Computed values

V3GeN [Cmcm], (110) surface, 5.7 Å film
functional: DFT-r2SCAN
surface energy: 2.31 J/m2